Relaxed structures from a DFT study of SF6 adsorbed on Si(111), with one Cl on each top Si atom

They can include metastable forms and reference structures, such as a clean host or a free molecule. Learned potentials proposed many of the starting structures, and made any amorphous part.

A slab (Cl9F6H9SSi54), relaxed in r2SCAN+rVV10 with the first 27 atoms held:
79
Lattice="11.531 0 0 -5.7655 9.9862 0 0 0 32" pbc="T T F"
H 1.921 1.11 5
H 5.765 1.11 5
H 9.609 1.11 5
H 0 4.439 5
H 3.843 4.439 5
H 7.687 4.439 5
H -1.922 7.767 5
H 1.921 7.767 5
H 5.765 7.767 5
Si 1.922 1.11 6.495
Si 5.766 1.11 6.495
Si 9.609 1.11 6.495
Si 0 4.438 6.495
Si 3.844 4.438 6.495
Si 7.687 4.438 6.495
Si -1.922 7.767 6.495
Si 1.922 7.767 6.495
Si 5.766 7.767 6.495
Si 0 0 7.28
Si 3.844 0 7.28
Si 7.687 0 7.28
Si -1.922 3.329 7.28
Si 1.922 3.329 7.28
Si 5.766 3.329 7.28
Si -3.844 6.657 7.28
Si 0 6.657 7.28
Si 3.844 6.657 7.28
Si 0 -0.001 9.629
Si 3.844 0 9.629
Si 7.687 0 9.629
Si -1.921 3.329 9.629
Si 1.922 3.328 9.629
Si 5.766 3.329 9.628
Si -3.843 6.657 9.629
Si 0 6.657 9.629
Si 3.844 6.657 9.629
Si 0.001 2.218 10.415
Si 3.845 2.219 10.414
Si 7.688 2.219 10.415
Si -1.921 5.547 10.416
Si 1.922 5.547 10.416
Si 5.766 5.548 10.417
Si -3.843 8.876 10.415
Si 0.001 8.876 10.416
Si 3.844 8.876 10.415
Si 0 2.218 12.771
Si 3.845 2.219 12.769
Si 7.687 2.219 12.77
Si -1.921 5.547 12.772
Si 1.922 5.547 12.772
Si 5.766 5.548 12.773
Si -3.843 8.875 12.77
Si 0 8.876 12.771
Si 3.844 8.875 12.77
Si 1.924 1.108 13.538
Si 5.766 1.109 13.541
Si 9.609 1.108 13.539
Si 0.001 4.436 13.542
Si 3.845 4.437 13.542
Si 7.688 4.437 13.542
Si -1.921 7.766 13.542
Si 1.923 7.766 13.542
Si 5.766 7.767 13.542
Cl 1.932 1.108 15.6
Cl 5.767 1.109 15.603
Cl 9.605 1.107 15.6
Cl 0.001 4.43 15.604
Cl 3.844 4.435 15.604
Cl 7.69 4.436 15.604
Cl -1.922 7.766 15.604
Cl 1.924 7.766 15.604
Cl 5.767 7.772 15.604
F -0.022 2.217 18.094
F 5.75 9.976 18.104
F 1.673 1.112 19.021
S 0.109 1.109 19.204
F 10.076 1.105 19.383
F 0.24 0.002 20.314
F 0.234 2.226 20.305

A slab (Cl9F6H9SSi54), relaxed in r2SCAN+rVV10 with the first 27 atoms held:
79
Lattice="11.531 0 0 -5.7655 9.9862 0 0 0 32" pbc="T T F"
H 1.921 1.11 5
H 5.765 1.11 5
H 9.609 1.11 5
H 0 4.439 5
H 3.843 4.439 5
H 7.687 4.439 5
H -1.922 7.767 5
H 1.921 7.767 5
H 5.765 7.767 5
Si 1.922 1.11 6.495
Si 5.766 1.11 6.495
Si 9.609 1.11 6.495
Si 0 4.438 6.495
Si 3.844 4.438 6.495
Si 7.687 4.438 6.495
Si -1.922 7.767 6.495
Si 1.922 7.767 6.495
Si 5.766 7.767 6.495
Si 0 0 7.28
Si 3.844 0 7.28
Si 7.687 0 7.28
Si -1.922 3.329 7.28
Si 1.922 3.329 7.28
Si 5.766 3.329 7.28
Si -3.844 6.657 7.28
Si 0 6.657 7.28
Si 3.844 6.657 7.28
Si 0.001 0 9.629
Si 3.845 0 9.628
Si 7.688 0 9.628
Si -1.921 3.329 9.628
Si 1.923 3.329 9.628
Si 5.767 3.329 9.628
Si -3.843 6.658 9.628
Si 0.001 6.659 9.628
Si 3.845 6.658 9.628
Si 0.002 2.219 10.415
Si 3.845 2.219 10.415
Si 7.689 2.219 10.414
Si -1.919 5.549 10.413
Si 1.923 5.549 10.414
Si 5.767 5.548 10.415
Si -3.842 8.877 10.415
Si 0.002 8.877 10.416
Si 3.845 8.877 10.415
Si 0.002 2.22 12.77
Si 3.846 2.22 12.77
Si 7.69 2.219 12.768
Si -1.918 5.55 12.768
Si 1.923 5.55 12.768
Si 5.769 5.548 12.77
Si -3.841 8.878 12.77
Si 0.002 8.879 12.773
Si 3.846 8.877 12.77
Si 1.925 1.111 13.541
Si 5.768 1.112 13.542
Si 9.612 1.11 13.54
Si 0.003 4.439 13.54
Si 3.846 4.44 13.537
Si 7.693 4.438 13.535
Si -1.919 7.768 13.541
Si 1.925 7.768 13.541
Si 5.768 7.767 13.54
Cl 1.927 1.111 15.602
Cl 5.77 1.121 15.604
Cl 9.611 1.109 15.602
Cl 0.005 4.44 15.602
Cl 3.841 4.443 15.598
Cl 7.702 4.436 15.596
Cl -1.92 7.766 15.603
Cl 1.927 7.766 15.603
Cl 5.769 7.764 15.601
F 5.765 3.434 18.121
F 5.952 5.654 18.071
F 4.131 4.709 18.934
S 5.679 4.584 19.193
F 7.227 4.459 19.449
F 5.405 3.516 20.316
F 5.593 5.732 20.265

A slab (Cl9F6H9SSi54), relaxed in r2SCAN+rVV10 with the first 27 atoms held:
79
Lattice="11.531 0 0 -5.7655 9.9862 0 0 0 32" pbc="T T F"
H 1.921 1.11 5
H 5.765 1.11 5
H 9.609 1.11 5
H 0 4.439 5
H 3.843 4.439 5
H 7.687 4.439 5
H -1.922 7.767 5
H 1.921 7.767 5
H 5.765 7.767 5
Si 1.922 1.11 6.495
Si 5.766 1.11 6.495
Si 9.609 1.11 6.495
Si 0 4.438 6.495
Si 3.844 4.438 6.495
Si 7.687 4.438 6.495
Si -1.922 7.767 6.495
Si 1.922 7.767 6.495
Si 5.766 7.767 6.495
Si 0 0 7.28
Si 3.844 0 7.28
Si 7.687 0 7.28
Si -1.922 3.329 7.28
Si 1.922 3.329 7.28
Si 5.766 3.329 7.28
Si -3.844 6.657 7.28
Si 0 6.657 7.28
Si 3.844 6.657 7.28
Si 0.001 -0.001 9.629
Si 3.845 -0.001 9.629
Si 7.688 -0.001 9.629
Si -1.921 3.328 9.629
Si 1.923 3.328 9.629
Si 5.767 3.328 9.629
Si -3.842 6.657 9.629
Si 0.001 6.657 9.629
Si 3.846 6.656 9.628
Si 0.002 2.218 10.415
Si 3.846 2.218 10.416
Si 7.689 2.218 10.415
Si -1.92 5.547 10.415
Si 1.924 5.547 10.414
Si 5.768 5.547 10.417
Si -3.842 8.876 10.416
Si 0.002 8.876 10.416
Si 3.846 8.875 10.414
Si 0.002 2.219 12.771
Si 3.846 2.219 12.771
Si 7.689 2.218 12.77
Si -1.919 5.548 12.77
Si 1.926 5.548 12.769
Si 5.769 5.547 12.773
Si -3.841 8.876 12.771
Si 0.002 8.876 12.772
Si 3.846 8.874 12.768
Si 1.925 1.109 13.541
Si 5.768 1.109 13.542
Si 9.611 1.106 13.537
Si 0.005 4.439 13.538
Si 3.847 4.437 13.542
Si 7.691 4.437 13.542
Si -1.919 7.766 13.542
Si 1.925 7.766 13.541
Si 5.768 7.766 13.542
Cl 1.924 1.109 15.603
Cl 5.77 1.109 15.605
Cl 9.609 1.096 15.599
Cl 0.013 4.445 15.6
Cl 3.846 4.436 15.605
Cl 7.698 4.433 15.604
Cl -1.919 7.765 15.605
Cl 1.927 7.765 15.603
Cl 5.769 7.768 15.604
F 0.07 2.154 18.053
F -1.848 3.29 18.058
F 9.838 1.36 19.154
S -0.89 2.715 19.167
F -0.088 4.069 19.174
F 0.065 2.14 20.278
F -1.849 3.274 20.282

A slab (Cl9F6H9SSi54), relaxed in r2SCAN+rVV10 with the first 27 atoms held:
79
Lattice="11.531 0 0 -5.7655 9.9862 0 0 0 32" pbc="T T F"
H 1.921 1.11 5
H 5.765 1.11 5
H 9.609 1.11 5
H 0 4.439 5
H 3.843 4.439 5
H 7.687 4.439 5
H -1.922 7.767 5
H 1.921 7.767 5
H 5.765 7.767 5
Si 1.922 1.11 6.495
Si 5.766 1.11 6.495
Si 9.609 1.11 6.495
Si 0 4.438 6.495
Si 3.844 4.438 6.495
Si 7.687 4.438 6.495
Si -1.922 7.767 6.495
Si 1.922 7.767 6.495
Si 5.766 7.767 6.495
Si 0 0 7.28
Si 3.844 0 7.28
Si 7.687 0 7.28
Si -1.922 3.329 7.28
Si 1.922 3.329 7.28
Si 5.766 3.329 7.28
Si -3.844 6.657 7.28
Si 0 6.657 7.28
Si 3.844 6.657 7.28
Si 0 0.001 9.628
Si 3.845 0.001 9.628
Si 7.69 0.002 9.628
Si -1.921 3.329 9.628
Si 1.922 3.329 9.629
Si 5.766 3.329 9.629
Si -3.843 6.658 9.628
Si 0.001 6.658 9.628
Si 3.844 6.658 9.629
Si 0.001 2.22 10.416
Si 3.845 2.219 10.416
Si 7.688 2.22 10.417
Si -1.921 5.548 10.414
Si 1.923 5.548 10.416
Si 5.766 5.549 10.416
Si -3.843 8.877 10.412
Si 0.003 8.878 10.412
Si 3.846 8.877 10.416
Si 0.001 2.22 12.772
Si 3.845 2.22 12.771
Si 7.688 2.221 12.773
Si -1.921 5.548 12.768
Si 1.923 5.549 12.771
Si 5.766 5.549 12.771
Si -3.843 8.878 12.766
Si 0.003 8.879 12.766
Si 3.845 8.877 12.772
Si 1.924 1.109 13.54
Si 5.767 1.11 13.541
Si 9.611 1.11 13.542
Si 0.001 4.439 13.541
Si 3.845 4.439 13.542
Si 7.689 4.441 13.543
Si -1.918 7.769 13.53
Si 1.923 7.768 13.541
Si 5.769 7.768 13.541
Cl 1.924 1.104 15.602
Cl 5.766 1.107 15.603
Cl 9.611 1.11 15.604
Cl 0 4.44 15.603
Cl 3.847 4.439 15.604
Cl 7.691 4.449 15.605
Cl -1.911 7.772 15.591
Cl 1.922 7.768 15.603
Cl 5.777 7.772 15.603
F -3.86 6.782 18.216
F -3.757 9.006 18.217
F -1.969 7.808 18.788
S -3.465 7.878 19.276
F 6.571 7.947 19.762
F -3.172 6.75 20.333
F -3.069 8.973 20.334
